We ran G₀W₀@r2SCAN (with r2SCAN's spin-orbit coupling added) on cubic CdSeS in P213, no. 198 and found that its calculated least direct gap by G0W0 with spin-orbit coupling is 2.22 eV and its calculated excess of the least direct gap over the band gap by G0W0 with spin-orbit coupling is 0.25 eV.
When forsterite (Mg2SiO4) in Pnma is calculated with G₀W₀@r2SCAN, the calculated least direct gap by G0W0 with spin-orbit coupling is 8.44 eV and the calculated excess of the least direct gap over the band gap by G0W0 with spin-orbit coupling is 0.00 eV.
We ran G₀W₀@r2SCAN on orthorhombic Mg3V2O8 (magnesium orthovanadate) in Cmce, no. 64 and found that its calculated least direct gap by G0W0 with spin-orbit coupling is 5.88 eV and its calculated excess of the least direct gap over the band gap by G0W0 with spin-orbit coupling is 0.00 eV.
When trigonal Mg4V2O9 in P-3c1, no. 165 is calculated with G₀W₀@r2SCAN, the calculated least direct gap by G0W0 with spin-orbit coupling is 3.95 eV and the calculated excess of the least direct gap over the band gap by G0W0 with spin-orbit coupling is 0.04 eV.
We ran G₀W₀@r2SCAN (with r2SCAN's spin-orbit coupling added) on rhombohedral K3Bi3SnS8 in R-3m, no. 166 and found that its calculated least direct gap by G0W0 with spin-orbit coupling is 2.69 eV and its calculated excess of the least direct gap over the band gap by G0W0 with spin-orbit coupling is 0.54 eV.
When hexagonal AuScO2 in P63/mmc, no. 194 is calculated with G₀W₀@r2SCAN (with r2SCAN's spin-orbit coupling added), the calculated least direct gap by G0W0 with spin-orbit coupling is 3.23 eV and the calculated excess of the least direct gap over the band gap by G0W0 with spin-orbit coupling is 0.00 eV.
We ran G₀W₀@r2SCAN (with r2SCAN's spin-orbit coupling added) on cubic Bi2MgS4 in Fd-3m, no. 227 and found that its calculated least direct gap by G0W0 with spin-orbit coupling is 2.48 eV and its calculated excess of the least direct gap over the band gap by G0W0 with spin-orbit coupling is 0.46 eV.
When cubic LuAlO3 (LuAP) in Ia-3, no. 206 is calculated with G₀W₀@r2SCAN (with r2SCAN's spin-orbit coupling added), the calculated least direct gap by G0W0 with spin-orbit coupling is 7.04 eV and the calculated excess of the least direct gap over the band gap by G0W0 with spin-orbit coupling is 0.13 eV.
We ran G₀W₀@r2SCAN (with r2SCAN's spin-orbit coupling added) on α-NaFeO2-type potassium bismuth sulfide and found that its calculated least direct gap by G0W0 with spin-orbit coupling is 2.11 eV and its calculated excess of the least direct gap over the band gap by G0W0 with spin-orbit coupling is 0.33 eV.
When monoclinic CsBeSiH5 in C2/m, no. 12 is calculated with G₀W₀@r2SCAN (with r2SCAN's spin-orbit coupling added), the calculated least direct gap by G0W0 with spin-orbit coupling is 5.98 eV and the calculated excess of the least direct gap over the band gap by G0W0 with spin-orbit coupling is 0.05 eV.
We ran G₀W₀@r2SCAN (with r2SCAN's spin-orbit coupling added) on orthorhombic CsAgSiTe3 in Cmcm, no. 63 and found that its calculated least direct gap by G0W0 with spin-orbit coupling is 2.17 eV and its calculated excess of the least direct gap over the band gap by G0W0 with spin-orbit coupling is 0.09 eV.
When lakargiite (calcium zirconate) is calculated with G₀W₀@r2SCAN (with r2SCAN's spin-orbit coupling added), the calculated least direct gap by G0W0 with spin-orbit coupling is 6.28 eV and the calculated excess of the least direct gap over the band gap by G0W0 with spin-orbit coupling is 0.00 eV.
When monoclinic Ga2Al2GeSb2Te in C2, no. 5 is calculated with G₀W₀@r2SCAN (with r2SCAN's spin-orbit coupling added), the calculated least direct gap by G0W0 with spin-orbit coupling is 1.41 eV and the calculated excess of the least direct gap over the band gap by G0W0 with spin-orbit coupling is 0.11 eV.
We ran G₀W₀@r2SCAN (with r2SCAN's spin-orbit coupling added) on monoclinic CaHg3Cd3O6(OH)Cl in Cm, no. 8 and found that its calculated least direct gap by G0W0 with spin-orbit coupling is 2.15 eV and its calculated excess of the least direct gap over the band gap by G0W0 with spin-orbit coupling is 0.00 eV.
When monoclinic Ca4MgTe3Se2 in C2/m, no. 12 is calculated with G₀W₀@r2SCAN (with r2SCAN's spin-orbit coupling added), the calculated least direct gap by G0W0 with spin-orbit coupling is 3.58 eV and the calculated excess of the least direct gap over the band gap by G0W0 with spin-orbit coupling is 0.23 eV.
When monoclinic Be13C5N2 in C2, no. 5 is calculated with G₀W₀@r2SCAN, the calculated least direct gap by G0W0 with spin-orbit coupling is 2.75 eV and the calculated excess of the least direct gap over the band gap by G0W0 with spin-orbit coupling is 0.06 eV.